Computed values

A surface O atom (bonded to Zr, and to Hf of the adsorbate; accepting an H bond from O; 0.4 Å above the adsorbate-free surface's top heavy atom) beside the adsorbed product of the step O-Hf(NEtMe)3* + H2O → O-Hf(NEtMe)2(OH)* + HNEtMe (earlier: Hf(NEtMe)4 binds at O-H and loses NEtMe as HNEtMe) on hydroxylated monoclinic ZrO2(-111), with 4.5 bridging OH per nm² (coverage 0.75 per nm²) was studied in HSE06 ΔSCF on r²SCAN+rVV10 geometries (remark: its lab check passed, but had no case like this; the product may have lower forms), where its O 1s BE (vs. E_vac of the adsorbate-free surface, one-point calibration to experiment) equals 534.50 eV and its ΔE_B(O 1s) relative to the substrate line equals -0.13 eV.
A surface O atom (bonded to Si, and to Ru of the adsorbate; 0.4 Å below the adsorbate-free surface's top heavy atom) beside the adsorbed product of the step O-Ru(C5H5)* + HCOOH → O-Ru(O2CH)* + CpH (earlier: RuCp2 binds at O-H and loses Cp as CpH) on α-cristobalite SiO2 (101) with silanol number α_OH = 4.9 nm⁻² (single silanols) (coverage 0.61 per nm²) was studied in PBEsol ΔSCF on r²SCAN+rVV10 geometries (remark: its lab check passed, but had no case like this; the product may have lower forms), where its O 1s BE (vs. E_vac of the adsorbate-free surface, one-point calibration to experiment) equals 536.62 eV and its ΔE_B(O 1s) relative to the substrate line equals -1.33 eV.
Within r²SCAN ΔSCF on r²SCAN+rVV10 geometries, an O atom (bonded to H and C, and to Ti of the surface; donating an H bond to F) of intact adsorbed iPrOH on anatase TiO2(101) fluorinated to 5.2 terminal and 5.2 bridging F per nm² (coverage 0.86 per nm²) (remark: its lab check passed, but had no case like this) is found to have an O 1s BE (vs. E_vac of the adsorbate-free surface, one-point calibration to experiment) of 539.43 eV, a ΔE_B(O 1s) relative to the substrate line of 2.09 eV, an initial-state contribution to the substrate-referenced oxygen 1s binding-energy shift of 0.38 eV and a final-state term of ΔE_B(O 1s) relative to the substrate peak of 1.71 eV.
Within HSE06 ΔSCF on r²SCAN+rVV10 geometries, a surface O atom (bonded to H and 3 In; 0.9 Å below the adsorbate-free surface's top heavy atom) beside reacted hexafluoroacetylacetone (enol) (split into C5HF6O2 (on In) and H (on O)) on fluorinated bixbyite In2O3(111), with 3.4 bridging F per nm² (coverage 0.56 per nm²) (remark: its lab check passed, but had no case like this; other products may be lower) is found to have an O 1s BE (vs. E_vac of the adsorbate-free surface, one-point calibration to experiment) of 537.83 eV and a ΔE_B(O 1s) relative to the substrate line of 2.46 eV.